r2SCAN predicts that brownmillerite Sr2In2O5 has a lattice thermal conductivity in its best direction at 300 K by the Boltzmann equation in r2SCAN of 2.60 W/(m K).